{"formula": "iron thiogallate (FeGa2S4)", "sg": "P-42m, tetragonal", "case": "constrained to the FeGa2Se4 lattice", "xc": "PBEsol", "net magnetic moment μ [μB/atom]": 0.57}
{"formula": "Zn4Mg2Se4TeS", "sg": "Cm, monoclinic", "xc": "r2SCAN", "remark": "doubtful", "directional harmonic mean hole mass ⟨1/mh*⟩⁻¹ [m_0]": 0.524}
{"formula": "PbBr3", "sg": "C2/m, monoclinic", "case": "+1.12% shear, axes [100] and [010]", "xc": "DSH+SOC", "calculated energy band gap [eV]": 3.22}
{"formula": "AgCu2Sn2", "sg": "P-6m2, hexagonal", "xc": "PET-MAD-S 1.6 (machine-learned potential)", "lowest Γ-point phonon frequency excluding acoustic modes (imaginary reported as negative) [cm-1]": -48.92}
{"formula": "Ag6Au2Te3Se", "sg": "R3, rhombohedral", "xc": "PET-OMat-S (machine-learned potential)", "bulk modulus B0 [GPa]": 42}
{"formula": "Na2Li2ZrO4", "sg": "C2/m, monoclinic", "xc": "PBEsol", "bulk modulus B0 [GPa]": 72}
{"formula": "Ca5Sb2OTe", "sg": "P4/mmm, tetragonal", "xc": "SevenNet-0 (machine-learned potential)", "shear modulus (VRH average) [GPa]": 20.59, "Young's modulus (Voigt–Reuss–Hill average) [GPa]": 53.26, "c11 [GPa]": 70.77, "c12 [GPa]": 30.09, "c13 [GPa]": 28.76, "c33 [GPa]": 70.41}
{"formula": "TeOS", "sg": "P21/m", "xc": "HSE06+D3(BJ)", "calculated energy band gap [eV]": 2.29}
{"formula": "Mg2Au2AlGa", "sg": "P-4m2", "xc": "PET-OMAD-S (machine-learned potential)", "maximum zone-centre vibrational frequency of the computational cell [cm-1]": 279.5, "alloy formation enthalpy from the F-43m parent compounds MgAuGa and MgAuAl [meV per atom]": -0.182}
{"formula": "SrCdSi", "sg": "I-4m2", "xc": "r²SCAN+D3(BJ)", "calculated energy band gap [eV]": 0.00}
{"formula": "Li2InAsS4", "sg": "I-42m, tetragonal", "xc": "r2SCAN", "mass density [g/cc]": 3.148, "mean nearest-neighbour (NN) spacing [angstrom]": 2.381, "unit cell dimension a [angstrom]": 6.603, "c-axis lattice parameter [angstrom]": 8.028, "average of the 8 shortest interatomic distances from the In site [angstrom]": 3.221}
{"formula": "LiSrP", "sg": "P-6m2, hexagonal", "xc": "GAM", "remark": "doubtful", "ε∞ (isotropic average)": 9.406, "polarization-averaged long-wavelength refractive index": 3.067}
{"formula": "HfVS2Se2", "sg": "C2/m", "xc": "vdW-DF-cx", "remark": "doubtful: it includes the strain energy of another functional's geometry", "formation energy [eV per atom]": -1.14}
{"formula": "NaCaLaBr6", "sg": "P3, trigonal", "xc": "r2SCAN", "volume per atom [Å³ per atom]": 28.3}
{"formula": "Zn4GaAl", "sg": "Pmmm, orthorhombic", "xc": "r2SCAN", "volume per atom [Å³ per atom]": 15.2}
{"formula": "LuRuZn2", "sg": "I4/mmm, tetragonal", "xc": "revTPSS", "remark": "doubtful: it includes the strain energy of another functional's geometry", "formation energy [eV per atom]": -0.40}
{"formula": "In2Ga2As3Sb", "sg": "Cmm2", "xc": "PBEsol", "volume per atom [Å³ per atom]": 26.8}
{"formula": "CoMoN2", "sg": "P63mc", "xc": "MS1", "net magnetic moment μ [μB/atom]": 0.60}
{"formula": "RuAu3", "sg": "Cmmm", "xc": "vdW-DF2", "volume per atom [Å³ per atom]": 19.2}
{"formula": "As2OSe2", "sg": "C2/m", "xc": "MACE-MPA-0+D3(BJ) (machine-learned potential)", "remark": "without LO-TO splitting", "highest phonon wavenumber at q = 0 (without LO–TO splitting) [cm-1]": 564}
{"formula": "SrPdP", "sg": "P-6m2, hexagonal", "xc": "PBEsol", "lowest Γ-point phonon frequency excluding acoustic modes (imaginary reported as negative) [cm-1]": 115.6, "ρab (phonon-limited, 300 K) [μΩ-cm]": 15.24, "phonon-limited resistivity along the c axis at 300 K [μΩ-cm]": 188.3, "electron-phonon coupling constant λ": 0.452, "conduction-electron mean free path at 300 K [nm]": 6.803}
{"formula": "Sr3VPO8", "sg": "R3m, rhombohedral", "case": "pressure: 5 GPa", "xc": "HSE06", "unit cell dimension a [angstrom]": 5.413, "c-axis lattice parameter [angstrom]": 19.74, "mass density [g/cc]": 4.702, "mean nearest-neighbour (NN) spacing [angstrom]": 1.802, "smallest first-neighbour distance of vanadium [angstrom]": 1.664, "distance from V to its farthest first-shell neighbor [angstrom]": 1.685}
{"formula": "PdAg3", "sg": "P6_3/mmc, hexagonal", "xc": "r2SCAN", "resistivity ρ at 300 K [μΩ-cm]": 2.0}
{"formula": "AlGaTe5", "sg": "I-4", "xc": "PBEsol", "remark": "without LO-TO splitting", "highest phonon wavenumber at q = 0 (without LO–TO splitting) [cm-1]": 314}